When Sc2GaAl3N6 (space group P3m1) is calculated with PET-MAD-S 1.6 (machine-learned potential), the elastic stiffness coefficient c44 is 142.4 GPa, the polycrystalline Poisson's ratio ν (Hill average) is 0.217, the polycrystalline longitudinal sound velocity is 9.738 km s⁻¹, the S-wave velocity of the polycrystalline material is 5.856 km s⁻¹ and the Debye temperature from elastic wave velocities is 912.4 K.

When GaAlInP2Sb (space group Cm, monoclinic) is calculated with hybrid DFT (HSE06), the theoretical bandgap energy is 0.3 eV.

We ran DFT-PBEsol on intermetallic Ti3Au (space group P4/mmm, tetragonal) and found that its lowest zone-centre optic mode frequency (negative when imaginary) is 104.2 1/cm.

When ordered Pt5Si0.5Ge0.5 (space group P-1, triclinic) is calculated with HSE12s (remark: doubtful: the cells may differ in a second way, such as a distortion that only some of them made, so their differences needn't come from the stated change), the atomic volume is 15 Å³/atom.

We ran WC on hexagonal cadmium monosulfide and found that its theoretical minimum vertical band gap is 1.007 eV. Experiment gives CdS (P63mc) a band gap of 2.4 eV (greenockite).

We ran DFT (r2SCAN) on zinc-blende beryllium monoxide (at 4 GPa) (remark: without LO-TO splitting) and found that its highest phonon wavenumber at q = 0 (without LO–TO splitting) is 721 1/cm. Experiment gives BeO (bromellite, P63mc) at ambient pressure a highest zone-centre phonon of 1097 cm⁻¹ (Raman).

When gamma′-trinickel aluminide (space group Pm-3m, cubic) (ε_biax = +0.8% in the (001) plane) is calculated with MS0, the atomic volume is 11 Å³/atom.

We ran r2SCAN+SOC on Ca2PbSb2 (calcium lead antimonide) (space group Immm, orthorhombic) and found that its DOS within ~0.2 eV of EF is 0.343 states/eV per atom.

We ran DFT (r2SCAN) on intermetallic MgYAu2Cd2 (space group P-3m1, trigonal) (ε_biax = +0.5% in the (0001) plane) and found that its relative change in the (0001) interplanar spacing is -0.413 %.

We ran SevenNet-0 (machine-learned potential) on TaSiC2 (space group R3m, rhombohedral) and found that its lowest zone-centre optic mode frequency (negative when imaginary) is 142.9 1/cm.

When SrCuH3 (space group Cmc21) (at 10 GPa) is calculated with DFT-PBEsol, the atomic volume is 10 Å³/atom.

When NbWTi2Si4 (niobium tungsten titanium silicide) (space group Pmm2, orthorhombic) is calculated with hybrid DFT (HSE06), the DOS within ~0.2 eV of EF is 0.400 states/eV per atom.